r²SCAN on r²SCAN+rVV10 geometries predicts that a surface Mo atom (bonded to 10 Mo, and to Si of the adsorbate; 0.1 Å above the adsorbate-free surface's top heavy atom) beside the adsorbed product of the step SiH2Cl2 → SiH2Cl* + Cl* on clean Mo(110) (coverage 0.89 per nm²) (remark: the product may have lower forms) has a Bader charge of Mo (ground state) of 0.08 e and a Bader charge of Mo (with the core hole, counting its charge) of -0.39 e.